First-principles data

formula  space group  system  method  remark  result
(001)-oriented Ca1 Ga1 Ir2 La1 surface  Imm2  top layer Ca, then Ir2Ga  DFT (r2SCAN)  -  workfunction 2.16 eV
(01-1)-oriented C2H16N4O18P2U2 surface  P-1  top layer O, then OHN, from the bulk band edges  hybrid DFT (HSE06)  -  CBM depth below vacuum 4.06 eV
BaIn2Se4  Fddd  (010) surface, ending in Se over 2 Ba, from the bulk band edges  r2SCAN+rVV10  -  CBM depth below vacuum 2.89 eV
c-Si  -  Ni_i-C_Si associate  hybrid DFT (HSE06)  -  E_bind (C_Si× + Ni_i× -> (C_Si–Ni_i)×, energy released on pairing) 0.12 eV
bixbyite In2O3  -  Zn_In-Ga_In associate  PBE0  the host may rearrange around Ga_In–Zn_In(+1); the host may rearrange around Zn_In(+1)  E_bind (Ga_In× + Zn_In• -> (Ga_In–Zn_In)•, energy released on pairing) 0.11 eV
Mg1 O1  Fm-3m  H_i-H_i associate  hybrid DFT (HSE06)  -  metastable (+1/+2) level relative to the valence band maximum 4.37 eV; metastable (+1/+2) level's depth below the conduction band minimum 2.17 eV; metastable (0/+1) level relative to the valence band maximum 2.59 eV; metastable (0/+1) level's depth below the conduction band minimum 3.95 eV; metastable (-2/-1) level relative to the valence band maximum 4.75 eV; metastable (-2/-1) level's depth below the conduction band minimum 1.79 eV
(110)-oriented Fe1 H8 Mg2 Na2 surface  Pbam  top layer H, then 2 Na  DFT (r2SCAN)  -  γ_surf 0.46 J/m^2
In2Si2O7  C2/m  interstitial H, in the growth that favours it most  r2SCAN with HSE06 band edges  -  E_f(q = +1, EF = E_VBM) -2.17 eV; E_f(q = -1, EF = E_VBM) 6.93 eV
N2 Si1 Sr1  P2_1/c  Va_Sr center  r2SCAN with HSE06 band edges  -  (-2/-1) level relative to the valence band maximum 0.75 eV; (-2/-1) level's depth below the conduction band minimum 3.33 eV
Ga1 O4 V1  C2/m  Ga_i center, in the growth environment that most promotes this defect  r2SCAN with HSE06 band edges  -  defect formation energy E^f for a mid-gap Fermi level 1.42 eV
ScInSe2  R3m  Sc on In's site, in the growth that favours it most  r2SCAN+rVV10 with HSE06 band edges  further charges may be stable  defect formation energy E^f for a mid-gap Fermi level 2.18 eV
VPt2.25Al0.75  I4/mmm  statistically disordered mixed crystal  DFT (r2SCAN)  -  mean absolute spin magnetic moment within V atomic spheres 1.69 μ_B
BaMg12  I4/mmm  (100) surface, ending in half a plane of Mg over Mg and 4 Mg and, on the other side, ending in half a plane of Mg over BaMg4  DFT (r2SCAN)  -  average surface energy of the two slab faces 0.77 J/m^2; tensile surface stress averaged over both faces and all in-plane directions 0.3 N/m
SrW0.35Mo0.65O4  I41/a  random alloy  hybrid DFT (HSE06)  -  computed VBM–CBM gap 5.34 eV
(001)-oriented Li1 O4 Si1 Y1 surface  P2_1/c  top layer a half layer of O, then O, from the bulk band edges  hybrid DFT (HSE06)  -  ionisation energy 8.64 eV
zircon (ZrSiO4)  -  P_Si-P_Si associate  hybrid DFT (HSE06)  some electrons of P_Si–P_Si(-4) may be the host's own; P_Si–P_Si(-4) may not be converged  (-4/-2) level relative to the valence band maximum 6.15 eV; (-4/-2) level's depth below the conduction band minimum 0.30 eV
(021)-oriented K3Zr(SO4)F5·H2O surface  P2_1/c  top layer K, then H, from the bulk band edges  DFT (r2SCAN)  -  CBM depth below vacuum 0.93 eV
orthorhombic Y2W3O12  -  Va_O center, Wyckoff position 8d at (0.24, 0.18, 0.48), chemical potential limit that minimizes the defect formation energy  r2SCAN with HSE06 band edges  -  E_f(q = +2, EF = E_VBM) -4.10 eV; E_f(q = +1, EF = E_VBM) -0.38 eV; E_f(q = 0, EF = E_VBM) 3.08 eV; E_f(q = -1, EF = E_VBM) 8.96 eV
Dy1 Nb1 O4  I4_1/a  Ti_Nb center  hybrid DFT (HSE06)  4f levels left out  (-1/+1) level relative to the valence band maximum 1.20 eV; (-1/+1) level's depth below the conduction band minimum 4.26 eV
(110)-oriented perovskite LiNiH3 surface  -  top layer 2 H, then LiNiH and, on the other side, top layer LiNiH, then 2 H  DFT (r2SCAN)  -  average surface energy of the two slab faces 1.24 J/m^2; tensile surface stress averaged over both faces and all in-plane directions 1.2 N/m
(101)-oriented Ge2 Nd1 Rh2 surface  I4/mmm  top layer a half layer of Nd, then Rh  DFT (r2SCAN)  -  workfunction 3.34 eV
CuZnV2O7  C2  (001) surface, ending in Zn over O, from the bulk band edges  DFT (r2SCAN)  -  ionisation energy 6.41 eV
ε-Ag2V4O11  C2/m  N on O's site, site 4i at 0.32 0 0.36  r2SCAN with HSE06 band edges  further charges may be stable  ZPL energy for hole capture by the -1 charge state 1.05 eV; lattice reorganization energy λ (h⁺ capture, initial q = -1) 0.36 eV; average phonon energy for hole capture in charge state -1 55 meV; S (Huang–Rhys, lower bound) for h⁺ capture at q = -1 6.6; classical NMP hole-capture barrier (initial charge state -1) 0.33 eV; emission peak energy for radiative hole capture in charge state -1 0.69 eV
(001)-oriented Au2 Gd5 Sb1 surface  I4/mcm  top layer a half layer of Sb, then 2 Gd  DFT (r2SCAN)  -  Sb surface-atom displacement along the outward normal, referenced to the slab center -0.28 angstrom
Cd1 S1 Te4 Zn4  Imm2  Va_Zn center, Wyckoff 4d, x = 0, y = 0.2, z = 0.05  r2SCAN+rVV10 with HSE06 band edges  further charges may be stable  (0/+2) level relative to the valence band maximum 0.03 eV; (0/+2) level's depth below the conduction band minimum 1.98 eV; (-1/0) level relative to the valence band maximum 0.20 eV; (-1/0) level's depth below the conduction band minimum 1.81 eV; (-2/-1) level relative to the valence band maximum 0.50 eV; (-2/-1) level's depth below the conduction band minimum 1.51 eV
Ge1 O6 Se2  P2_1/c  Al_Ge center  r2SCAN with HSE06 band edges  -  full width at half maximum of the emission band at 300 K for electron capture at charge 0 0.67 eV
(001)-oriented Mn1 O4 S1 surface  Cmcm  top layer a half layer of Mn, then O  r2SCAN+U  -  offset of the empty surface band minimum below the bulk CBM 1.38 eV; tensile surface stress τ averaged over in-plane directions -0.3 N/m
WS0.133Te1.867  P6_3/mmc  statistically disordered mixed crystal  r2SCAN+rVV10  -  average W–Te bond length 2.72 angstrom; average W–S bond length 2.42 angstrom
(101)-oriented As1 In3 P2 surface  Cc  top layer As1 In3 P2, then As1 In3 P2, from the bulk band edges  r2SCAN+rVV10  -  CBM depth below vacuum 4.55 eV
cubic BN  -  Va_N× center, N-rich chemical potentials  DFT (r2SCAN)  -  formation energy before relaxation 8.56 eV; change in total magnetization 1 μ_B
Al1 Co2 Ga1  P4/mmm  Va_Co× center, Co-rich chemical potentials  DFT (r2SCAN)  -  formation enthalpy 0.69 eV
Ni1 P1 Zr2  P2_1/m  Va_Zr× center, in the zirconium-rich limit, 2e position at fractional coordinates 0.22, 0.25, 0.42  DFT (r2SCAN)  -  formation enthalpy 3.97 eV